Simulation summary

A (110)-oriented surface of Ho5BeS4 (I4/m, no. 87) was studied in r2SCAN, where its surface energy γ equals 0.95 J m⁻².